Computed values

SnPdSe4 (tin palladium selenide) (P2/m) was studied in rev-vdW-DF2, where its density equals 6.652 g/cm³, its mean distance to the nearest neighbour equals 2.590 Å, its lattice constant a equals 5.267 Å, its lattice constant b equals 3.867 Å, its lattice constant c equals 6.631 Å and its β of the conventional cell equals 90.52 °. Hf2WMo3N6 (hafnium tungsten molybdenum nitride) (P3m1) (at a pressure of 6 GPa) was studied in r2SCAN, where its volume equals 10 Å³ per atom. Hf2TiCrN4 (hafnium titanium chromium nitride) (P2/m) (+0.5% equibiaxial strain in (100)) was studied in PBE, where its longest distance from N to its first shell of neighbours equals 2.237 Å and its strain normal to the (100) plane equals -0.387 %. Within PBEsol, InAlO3 (indium aluminum oxide) (R3c) is found to have a volume of 10 Å³ per atom. Nb1 S8 Sb1 Sr4 (C2/m) (keeping the Ba4SbNbS8 lattice) was studied in r2SCAN, where its calculated band gap equals 0.0 eV. yellow InI3 (+1.5% equibiaxial strain in (001)) was studied in LDA, where its volume equals 39 Å³ per atom. In2GaSb3 (indium gallium antimonide) (P3m1) (uniaxial ε_[0001] = -3%, ε_⊥ = 0) was studied in PBE, where its density of states within about 0.2 eV of the Fermi level equals 0.034 states/eV per atom, its energy relative to the unstrained cell equals 7.729 meV/atom and its uniaxial stress, positive in tension equals -2.441 GPa. Within SevenNet-l3i5+D3(BJ) (machine-learned potential), C2 Hf1 Si1 (R3m) (-3% equibiaxial strain in (0001)) is found to have an energy relative to the unstrained cell of 26.99 meV/atom and a mean in-plane stress, positive in tension of -11.42 GPa. Within PBE, EuRh2As2 (europium rhodium arsenide) (I4/mmm) is found to have a volume of 19 Å³ per atom. PtPd2Ni3Si3 (platinum palladium nickel silicide) (Pm) (-1% equibiaxial strain in (001)) was studied in optB88-vdW, where its density of states within about 0.2 eV of the Fermi level equals 0.238 states/eV per atom, its energy relative to the unstrained cell equals 1.399 meV/atom and its mean in-plane stress, positive in tension equals -1.690 GPa. Re1 S1 Se3 Sn1 (P3m1) was studied in r2SCAN, where its calculated band gap equals 0.0 eV. FeBiBr (iron bismuth bromide) (Pmn2_1) (keeping the FeBiI lattice) was studied in PBE, where its density of states within about 0.2 eV of the Fermi level equals 0.959 states/eV per atom, its spin polarisation near the Fermi level equals -51.43 % and its largest spin moment on one atom equals 2.294 μB.